Formula	Space group	Theory	Mixing energy relative to Hf3S4Se2 and Zr3S4Se2 in the P31m structure [meV atom⁻¹]
HfZr2S4Se2	#8	DFT-LDA	0.292